Computed values

| formula | space group | theory | remark | result |
|---|---|---|---|---|
| ordered CsCaAs$_{0.5}$Sb$_{0.5}$ | P4mm | mBEEF | doubtful | directional harmonic mean hole mass ⟨1/m$_h$*⟩⁻¹ 3.452 mₑ |
| ordered Sc$_{0.25}$In$_{0.5}$Al$_{0.25}$N | R$\bar{3}$m | GGA-PBEsol | - | directional harmonic mean hole mass ⟨1/m$_h$*⟩⁻¹ 0.570 mₑ; Voigt–Reuss–Hill shear modulus 116.8 GPa; isotropic Young's modulus in the Voigt–Reuss–Hill (VRH) scheme 294.2 GPa; elastic tensor component C$_{11}$ 380.4 GPa; elastic tensor component C$_{12}$ 132.5 GPa |
| Ir4Bi4Se3S | R3 | GGA-PBEsol | - | directional harmonic mean hole mass ⟨1/m$_h$*⟩⁻¹ 0.346 mₑ; Voigt–Reuss–Hill shear modulus 74.20 GPa; isotropic Young's modulus in the Voigt–Reuss–Hill (VRH) scheme 188.7 GPa; highest zone-center phonon frequency of the computed cell 301.4 cm⁻¹; enthalpy of mixing ΔH$_{mix}$ from the P213 end members IrBiSe and IrBiS 7.550 meV atom⁻¹; ν$_H$ 0.271 |
| Ba$_3$LaY$_3$O$_9$ | R3 | GGA-PBEsol | doubtful | directional harmonic mean hole mass ⟨1/m$_h$*⟩⁻¹ 1.647 mₑ |
| IrBiS | Pca2$_1$ | r2SCAN meta-GGA | - | directional harmonic mean hole mass ⟨1/m$_h$*⟩⁻¹ 0.478 mₑ |
| CaAcGaO$_4$ | I4mm | GGA-PBEsol | doubtful | directional harmonic mean hole mass ⟨1/m$_h$*⟩⁻¹ 1.143 mₑ |
| SrBeSbH | P3m1 | GGA-PBEsol | - | directional harmonic mean hole mass ⟨1/m$_h$*⟩⁻¹ 0.622 mₑ; Voigt–Reuss–Hill shear modulus 42.40 GPa; isotropic Young's modulus in the Voigt–Reuss–Hill (VRH) scheme 100.4 GPa; elastic tensor component C$_{11}$ 130.2 GPa; elastic tensor component C$_{12}$ 26.47 GPa |
| YTeH | P$\bar{6}$m2 | GGA-PBEsol | - | directional harmonic mean hole mass ⟨1/m$_h$*⟩⁻¹ 0.162 mₑ; Voigt–Reuss–Hill shear modulus 59.13 GPa; isotropic Young's modulus in the Voigt–Reuss–Hill (VRH) scheme 141.3 GPa; elastic tensor component C$_{11}$ 145.0 GPa; elastic tensor component C$_{12}$ 40.04 GPa |
| MgInAlSe$_4$ | I$\bar{4}$ | GGA-PBEsol | doubtful | directional harmonic mean hole mass ⟨1/m$_h$*⟩⁻¹ 1.306 mₑ |
| HgZn$_2$SSe$_2$ | Imm2 | GGA-PBEsol | - | directional harmonic mean hole mass ⟨1/m$_h$*⟩⁻¹ 0.122 mₑ; Voigt–Reuss–Hill shear modulus 23.47 GPa; isotropic Young's modulus in the Voigt–Reuss–Hill (VRH) scheme 62.68 GPa; ν$_H$ 0.335; polycrystalline P-wave velocity 3.914 km/s |
| CsIrTe$_2$ | P6$_3$/mmc | WC | - | directional harmonic mean hole mass ⟨1/m$_h$*⟩⁻¹ 1.000 mₑ |
| CsPbAlCl$_6$ | P312 | mBJ | doubtful | directional harmonic mean hole mass ⟨1/m$_h$*⟩⁻¹ 8.785 mₑ |
| Bi4TeSO12 | C222 | r²SCAN+D3(BJ)-ATM | doubtful | directional harmonic mean hole mass ⟨1/m$_h$*⟩⁻¹ 1.629 mₑ |
| BaSrCa$_2$Bi$_2$O | I4mm | GGA-PBEsol | - | directional harmonic mean hole mass ⟨1/m$_h$*⟩⁻¹ 0.161 mₑ; Voigt–Reuss–Hill shear modulus 26.54 GPa; isotropic Young's modulus in the Voigt–Reuss–Hill (VRH) scheme 65.40 GPa; elastic tensor component C$_{11}$ 82.17 GPa; elastic tensor component C$_{12}$ 31.51 GPa |
| ordered CsMg$_{0.5}$Cd$_{0.5}$As | P$\bar{4}$m2 | GGA-PBEsol | - | directional harmonic mean hole mass ⟨1/m$_h$*⟩⁻¹ 0.482 mₑ; Voigt–Reuss–Hill shear modulus 15.45 GPa; isotropic Young's modulus in the Voigt–Reuss–Hill (VRH) scheme 37.27 GPa; elastic tensor component C$_{11}$ 57.79 GPa; elastic tensor component C$_{12}$ 7.66 GPa |
| RbKLi2Se2 | P4mm | r²SCAN+D3(BJ) | - | directional harmonic mean hole mass ⟨1/m$_h$*⟩⁻¹ 0.973 mₑ |